[ωB97M-V//ωB97X-D3(BJ)] the gas-phase ion-pair formation e⁻ + HfH(iPr)3 → Hf(iPr)3⁺ (rearranged) + H⁻ + e⁻ (remark: not checked against measurements): 0 K thermochemical limit for the reaction = 7.76 eV
[ωB97M-V//ωB97X-D3(BJ)] gaseous SbH2(SiMe3), name: dihydrido(trimethylsilyl)antimony: Sb 5p contribution to the orbital from which the electron is removed in vertical ionisation = 66 %, Si 3p contribution to the orbital from which the electron is removed in vertical ionisation = 12 %, Sb 5s contribution to the orbital from which the electron is removed in vertical ionisation = 7 %, C 2p contribution to the orbital from which the electron is removed in vertical ionisation = 7 %, H 1s contribution to the orbital from which the electron is removed in vertical ionisation = 4 %, r.m.s. radius of the orbital that loses an electron on vertical ionisation = 2.0 Å
[PBEsol on HSE06 geometries] monoclinic HfO2(001) on amorphous SiO2, O vacancy with 2 La in place of 2 Hf beside it (charge +2; 1.0 Å into the monoclinic HfO2 from the interface; nearest its centre are La at 1.7 Å, La at 1.8 Å and O at 2.1 Å) in a stack (remark: atoms' shifts narrowly missed their lab check; one small model of the interface): initial-state O 1s XPS shift produced by the defect at a single atomic site 3.0 Å from its center = 1.07 eV, initial-state O 1s XPS shift produced by the defect at a single atomic site 3.1 Å from its center = 3.66 eV, initial-state Si 2p XPS shift produced by the defect at a single atomic site 3.1 Å from its center = 0.66 eV, defect-induced initial-state O 1s binding-energy shift for one atom 3.3 Å from the defect center (lower-valued of 2 site types at that distance) = 0.43 eV, defect-induced initial-state O 1s binding-energy shift for one atom 3.3 Å from the defect center (higher-valued of 2 site types at that distance) = 0.67 eV, initial-state Si 2p XPS shift produced by the defect at a single atomic site 3.5 Å from its center = 0.74 eV
[r2SCAN-D4//ωB97X-D3(BJ)] AlCl2(CO) + Cl⁻ channel of DEA to gaseous AlCl3(CO) (remark: not checked against measurements): 0 K thermochemical limit for the reaction = 1.24 eV
[ωB97M-V//ωB97X-D3(BJ)] gas-phase dissociation Ru(allyl)I(CO)2 → Ru(allyl)I(CO) + CO (remark: not checked against measurements): bond dissociation energy (BDE) at 0 K = 1.25 eV
[PBEsol + Landauer transport] Al at the Σ3 (111)[1-10] symmetric tilt grain boundary in bcc Mo, on Mo sites, solute coverage 5.82 atoms/nm² (remark: the same calculation in r2SCAN missed its lab check on pure metals' clean boundaries; may not be converged): increase in resistance-area product over the clean boundary = 0.573 fΩ m², ASR (area-specific resistance) = 1.34 fΩ m², average electron reflection coefficient = 62.7 %, Landauer G/A = 0.4662 ×10¹⁵ S/m²
[r2SCAN] alpha-stannous oxide, H_i-H_i complex, q = +2: QTAIM charge of a single O atom 2.9 Å away from the defect centre = -1.31 e, QTAIM charge of a single Sn atom 3.0 Å away from the defect centre = 1.26 e, QTAIM charge of a single O atom 3.1 Å away from the defect centre = -1.31 e, QTAIM charge of a single O atom 3.4 Å away from the defect centre = -1.31 e, QTAIM charge of a single O atom 3.6 Å away from the defect centre = -1.31 e, QTAIM charge of a single Sn atom 4.0 Å away from the defect centre = 1.35 e
[HSE06 on r2SCAN geometries] amorphous In-Zn oxide (In:Zn = 1:3), O atom (bonded to 2 In and 2 Zn; 3.43 Å from the defect) at interstitial H (charge +1; as a hydroxyl; nearest metals Zn at 2.5 Å, In at 2.6 Å, Zn at 2.6 Å, Zn at 2.6 Å and Zn at 2.6 Å) (remark: such values missed their lab check; a learned potential made the glass): ¹⁷O quadrupolar coupling constant C_Q = 2.54 MHz
[r2SCAN ΔSCF on r2SCAN+rVV10 geometries] bare monoclinic-phase ZrO2 (-111) substrate, O atom (in HO2; bonded to O, and to 2 Zr of the surface) of reacted H2O2 (split into HO2 (on Zr) and H (on O)), surface concentration Γ = 0.75 nm⁻² (remark: its lab check passed, but had no case like this; other products may be lower; less sure, as electrons probably drifted into a level that the hole pulls down): oxygen 1s ionisation energy referred to the adsorbate-free surface's vacuum level after calibration against a single measured line = 537.18 eV, ΔBE(O 1s) vs. the substrate peak = 2.03 eV, O 1s core-level shift from the substrate line (final-state part only) = 0.63 eV
[r2SCAN+rVV10] bilayer-stepped 4H-SiC(0001), otherwise H-saturated, reaction SiCl2(g) → SiCl2* (addition to dangling bonds; the Si atom bridges the two sites) at an atom of a step's edge and the lower terrace's nearest (bare C and bare Si), surface cell area 2.62 nm²: ΔZPE of reaction (separated reactants → product) = 0.08 eV
[LAK on r2SCAN geometries] amorphous oxide with a metal composition of In:Ga:Zn = 3:1:2, O atom (bonded to 2 In and 1 Ga; 3.04 Å from the defect) at an O vacancy holding two H (charge +2; as one H on metal and a hydroxyl; the missing O was bonded to 4 In; nearest metals In at 2.0 Å, In at 2.2 Å, In at 2.3 Å, In at 2.5 Å and Ga at 3.5 Å) (remark: such values missed their lab check; a learned potential made the glass; includes a lasting rearrangement of the glass): ¹⁷O quadrupolar coupling constant C_Q = 4.06 MHz
[HSE06 on r2SCAN+rVV10 geometries] a (001) superlattice of rutile TiO2 and SnO2, 2 and 1 cation planes in turn, stress-free, space group P21/c (remark: not checked against measurements; the rutile cell can't hold a distortion that may lower it): calculated energy band gap = 3.33 eV
[PBE0-D3(BJ)] gaseous IrF3: electric dipole moment = 2.08 D, HOMO level = -8.54 eV, calculated HOMO–LUMO energy gap = 3.99 eV, E_ZPE = 15.6 kJ mol⁻¹, standard entropy S° at 298 K = 323 J/(mol K)
[r2SCAN] amorphous Ga-Zn oxide (Ga:Zn = 5:1), Ga atom (with a share of the trapped electrons; neighbours O at 1.85, 1.97 and 2.01 Å; nearest metal Ga at 2.58 Å; 1.45 Å from the defect) at an O vacancy (charge 0; the missing O was bonded to 3 Ga; nearest metals Ga at 1.4 Å, Ga at 1.5 Å, Ga at 2.1 Å, Ga at 3.2 Å and Ga at 3.3 Å) (remark: a learned potential made the glass): increase in s-electron count within the atomic sphere relative to the same atom without the defect = 0.09
[HSE06 ΔSCF on r2SCAN+rVV10 geometries] (101) face of alpha-cristobalite SiO2 carrying 4.9 hydroxyls per square nanometre as single silanols, Cl atom (bonded to Al; accepting an H bond from O) of intact adsorbed AlCl, surface concentration Γ = 0.61 nm⁻² (remark: its lab check passed, but had no case like this; at best metastable, as a reacted form is lower): chlorine 2p3/2 ionisation energy referred to the adsorbate-free surface's vacuum level after calibration against a single measured line = 204.06 eV
[transition-state theory on optB88-vdW//r2SCAN+rVV10] amorphous MoO3 with 4.1 × 10¹⁴ OH/cm² (model of Mo native oxide), tricarbonyl(trimethylenemethane)ruthenium adsorbed on a full inhibitor layer of (dimethylamino)trimethylsilane (bound by SiMe3(NMe2) + H* → SiC3H9* + C2H7N; 2.7 per nm²), less one molecule per cell,, 1.46 nm² surface unit cell (remark: not checked against measurements; a structure isn't fully relaxed; one patch of a glass that a learned potential made; with estimated vibrations): Arrhenius desorption activation energy of the intact molecule at 250 °C = 1.02 eV, decadic logarithm of the molecular desorption rate constant in s⁻¹ at 150 °C = 5.4, decadic logarithm of the molecular desorption rate constant in s⁻¹ at 250 °C = 7.7, decadic logarithm of the molecular desorption rate constant in s⁻¹ at 350 °C = 9.3
[HSE06 on r2SCAN+rVV10 geometries] wurtzite Al0.67Sc0.33N alloyed with In at 16.7% of the cation sites, fully relaxed, one Al24Sc16In8N48 SQS, uniform switching through the layered hexagonal (P6_3/mmc) structure: calculated energy band gap (at the transition state) = 3.02 eV
[LAK on r2SCAN geometries] amorphous InGaZnO4 of low density (5.53 g/cm³), Ga atom (bonded to 4 O; 2.88 Å from the defect) at an O vacancy holding one H (charge +1; as H on metal; the missing O was bonded to 2 In and 1 Ga; nearest metals In at 2.1 Å, In at 2.2 Å, Ga at 2.9 Å, Zn at 3.8 Å and Zn at 4.1 Å) (remark: such values missed their lab check; a learned potential made the glass): gallium-71 quadrupolar coupling C_Q = 28.7 MHz
[RPBE//rev-vdW-DF2] CH3NH2 adsorbed on CoSi(100) exposing both Co and Si atoms (remark: the same calculation in rev-vdW-DF2 missed its lab check): adsorption energy E_ads (negative = bound) = -0.83 eV, formation energy referenced to gas-phase CH4, NH3 and H2 = 0.33 eV
[rev-vdW-DF2] cyclo[CCHCHCHCHCH]* → cyclo[CCCHCHCHCH]* + H* on Ir(211): d(C–H) at the transition state for the bond being cleaved = 1.56 Å, absolute value of the transition-state imaginary frequency, frozen slab = 873 cm⁻¹, net atomic Bader charges summed over the adsorbate in the transition state = -0.38 e, change in forward activation energy on including zero-point energy = -0.17 eV
[ωB97M-V/C-PCM//B3LYP-D4] aqueous oxidation of the Si-Si bond of SiH2-Si on an edge of a ten-atom cage cut from silicon and capped with H, as on a (100) face (a cluster model of silicon) by peracetic acid, etchant conc. 1 M, single-step oxidation, 3 added explicit H₂O (remark: this method missed its lab check; the change with temperature is unreliable): log10(k_Eyring/s⁻¹) per bond at 80 °C with 1 mol/L etchant = -9.1
[r2SCAN-D4//ωB97X-D3(BJ)] the gas-phase dissociative ionization e⁻ + iPr-fmd → (CH3)2CHNCH⁺ + NiPr + 2 e⁻, parent molecule: the neutral radical of the N,N'-diisopropylformamidinato ligand (remark: not checked against measurements): 0 K thermochemical limit for the reaction = 9.77 eV
[r2SCAN] amorphous oxide with a metal composition of In:Ga:Zn = 4:2:3, In atom (neighbours O at 2.12, 2.19, 2.21, 2.24 and 2.30 Å; H at 1.83 Å; nearest metal Ga at 3.14 Å; 1.83 Å from the defect) at interstitial H (charge -1; as H on metal; nearest metals In at 1.8 Å, In at 2.1 Å, Zn at 2.5 Å, Ga at 2.5 Å and Zn at 3.2 Å) (remark: not checked against measurements; a learned potential made the glass; usually not the lowest form at this charge; without the cell's charged background, about 0.2 eV higher per unit of positive charge; with the core hole its sign may differ): In 1s BE shift (initial state only) vs. mean In BE of the defect-free film = -0.07 eV, initial-state chemical shift of the In 1s XPS binding energy from the same atom's defect-free value = -0.19 eV
[transition-state theory on optB88-vdW//r2SCAN+rVV10] clean Cu(111) surface, reaction Ru(EtCp)2 → C14H17Ru* + H* (by C-H scission; Ru(EtCp)2 = bis(ethylcyclopentadienyl)ruthenium) at a full inhibitor layer of methanethiol (bound by MeSH → CH3S* + ½ H2; 6.1 per nm²), supercell area 1.48 nm², p_gas = 10 Pa (remark: not checked against measurements; a surface atom is drawn up, over an unknown barrier; an unconfirmed saddle; assumes that the H is carried off; with estimated vibrations): log10 of net reaction events per site per second at 150 °C, disregarding competing reactions = -13.3, log10 of net reaction events per site per second at 250 °C, disregarding competing reactions = -10.9, log10 of net reaction events per site per second at 350 °C, disregarding competing reactions = -9.2
[ωB97M-V//ωB97X-D3(BJ)] dissociation of gaseous TaF4Cl⁺ into TaF4 and Cl⁺ (remark: not checked against measurements): dissociation energy (T = 0 K) = 5.91 eV
[harmonic transition-state theory on optB88-vdW//rev-vdW-DF2] COOH* → CO* + OH* on Ni(111) (remark: the same calculation in rev-vdW-DF2 missed its lab check on barriers): log10 of the rate constant of the forward reaction in s⁻¹ at 200 °C = 9.8, log10 of the rate constant of the forward reaction in s⁻¹ at 300 °C = 10.4, log10 of the rate constant of the forward reaction in s⁻¹ at 400 °C = 10.9, log10 of the backward rate constant in site⁻¹ s⁻¹ at 300 °C and unit coverages = 0.5
[r2SCAN+rVV10] P42/nmc HfO2 containing 1.56% uncompensated V_O per O site, in-plane lattice fixed to that of the (001)-oriented polar phase under -2% biaxial strain, own lowest-energy orientation, Hf32O63 supercell: theoretical density = 10.664 g/cc, effective polar phonon wavenumber = 155 cm⁻¹
[RPBE] Σ3 (112)[1-10] symmetric tilt grain boundary of CsCl-structured NiAl with substitutional Cl on Ni sites, solute coverage 1.24 atoms/nm² (remark: not checked against measurements): segregation energy at the most favourable site relative to the corresponding bulk NiAl site, negative if bound = -0.53 eV
[DD-PBE0 on HSE06 geometries] beta-Ga2O3 in C2/m, N on O's site next to a vacancy of O, charge +2, spin 1/2, on the O site with 4 Ga at a mean 2.01 Å and the O site with 3 Ga at a mean 1.87 Å, about C1 symmetry, nucleus: Ga with 3 O at 1.83 to 1.87 Å and 1 N at 1.90 Å, 1.9 Å from the atom with the most spin: ⁶⁹Ga quadrupolar coupling constant C_Q = 13.0 MHz, spin density integrated over the atom's Voronoi cell = -0.001 electrons
[ωB97X-D3(BJ)] gaseous Ru(CO)(CNMe)⁻, doublet, anion of: carbonyl(methyl isocyanide)ruthenium: minimum Ru–C distance between central atom and ligand = 1.789 Å, maximum Ru–C distance (central atom to ligand) = 1.804 Å, C-Ru-C bond angle = 98 degrees
[r2SCAN+rVV10] HfO2 in space group Pca2₁ (No. 29), (101) film, biaxial in-plane strain of -3%: theoretical density = 10.925 g/cc, effective polar phonon wavenumber = 328 cm⁻¹
[ωB97M-V//ωB97X-D3(BJ)] gas-phase dissociation CH2FCF3⁻ (much stretched) → CF3 + CH2F⁻, parent molecule: 1,1,1,2-tetrafluoroethane (remark: not checked against measurements; the ion is at best metastable): dissociation energy (T = 0 K) = 3.40 eV